Simulation summary

Task: estimate the TASK result for a 2D form of monoclinic RhTeCl (C2/m) (3 layers).
Answer: valence band maximum below the vacuum level 5.32 eV

Q: What does HSE06 hybrid DFT give for the (100) face of monoclinic ordered TlBr$_{0.8}$I$_{0.2}$ (C2/m) (13.5 Å film)?
A: The valence band maximum below the vacuum level is 5.91 eV.

Q: What does DFT-LDA give for the (001) face of orthorhombic Bi$_2$O$_2$S (Pnnm) (7.6 Å film)?
A: The valence band maximum below the vacuum level is 5.24 eV.

Task: estimate the DFT-LDA result for the (010) face of orthorhombic Al$_2$GaPAs$_2$ (Imm2) (11.9 Å film).
Answer: valence band maximum below the vacuum level 5.44 eV

Task: estimate the HSEsol result for a (11-20)-cut slab of CuCoS$_2$ (about 12 Å thick (on the ordered crystal's own axes)).
Answer: valence band maximum below the vacuum level 6.28 eV

Task: estimate the GGA-PBEsol result for the (110) face of orthorhombic SrCaMgAsSb (Cmc2$_1$) (8.7 Å film).
Answer: valence band maximum below the vacuum level 3.14 eV

Task: estimate the GGA-PBEsol result for the (001) face of orthorhombic BaZnSe$_2$ (Pnma) (15.2 Å film).
Answer: valence band maximum below the vacuum level 4.96 eV

Task: estimate the HISS result for the (110) face of tetragonal Ti$_2$RuNiSb$_2$ (I-42d) (4.2 Å film).
Answer: valence band maximum below the vacuum level 4.49 eV

Task: estimate the HSE06 hybrid DFT result for the (110) face of chalcopyrite AgInSe$_2$ (6.4 Å film).
Answer: valence band maximum below the vacuum level 6.28 eV

Task: estimate the HSE06 hybrid DFT result for the (010) face of monoclinic ordered In$_{0.5}$Ga$_{0.5}$S (C2/c) (11.9 Å film).
Answer: valence band maximum below the vacuum level 6.00 eV

Q: What does HSE06 hybrid DFT give for the (001) face of tetragonal Mg$_4$VO$_5$ (I4/m) (6.4 Å film) (remark: not the ground state)?
A: The valence band maximum below the vacuum level is 2.90 eV.

Task: estimate the HSE06 hybrid DFT result for the (110) surface of HfTiTe4 (Imma) (5.5 Å film).
Answer: valence band maximum below the vacuum level 5.42 eV

Task: estimate the HSE06+D3 result for a 2D form of monoclinic LiYI$_4$ (P2/m) (2 layers).
Answer: valence band maximum below the vacuum level 7.01 eV

Task: estimate the HISS result for a 2D form of orthorhombic AuInTe$_2$ (Pccm) (2 layers).
Answer: valence band maximum below the vacuum level 6.19 eV

Task: estimate the HSE06 hybrid DFT result for a Se-for-Br substitution in a sheet of ScBr$_3$ (4.17% Se).
Answer: valence band maximum below the vacuum level 7.62 eV

Q: What does HISS give for the (11-20) face of trigonal ordered Sc$_{0.5}$In$_{0.5}$N (P3m1) (8.9 Å film)?
A: The valence band maximum below the vacuum level is 5.35 eV.

Task: estimate the r²SCAN+rVV10 result for the (100) face of monoclinic MgGaAs (C2) (14.8 Å film).
Answer: valence band maximum below the vacuum level 4.54 eV

Q: What does r2SCAN meta-GGA give for the (110) face of tetragonal ordered Sr$_{0.75}$Ca$_{0.25}$S (P4/mmm) (11.8 Å film)?
A: The valence band maximum below the vacuum level is 4.79 eV.

Task: estimate the DFT-LDA result for a sheet of Pb2STe (remark: doubtful).
Answer: valence band maximum below the vacuum level 4.55 eV

Q: What does GGA-PBEsol give for the (11-20) face of trigonal CsMgTlCl$_6$ (P312) (6.6 Å film)?
A: The valence band maximum below the vacuum level is 7.15 eV.

Q: What does r2SCAN meta-GGA give for the (110) face of orthorhombic BaSn$_2$Te$_3$ (Pmc2$_1$) (8.2 Å film)?
A: The valence band maximum below the vacuum level is 4.51 eV.

Q: What does r2SCAN meta-GGA give for the (010) face of monoclinic Sr$_3$Cd$_2$P$_4$ (C2/m) (4.3 Å film)?
A: The valence band maximum below the vacuum level is 3.12 eV.

Task: estimate the HSE06 hybrid DFT result for the (11-20) surface of MgYCuP2 (P3m1) (16.0 Å film).
Answer: valence band maximum below the vacuum level 4.25 eV

Task: estimate the EV93 result for the (100) face of orthorhombic Mg$_3$SSe$_2$ (Immm) (3.8 Å film).
Answer: valence band maximum below the vacuum level 5.23 eV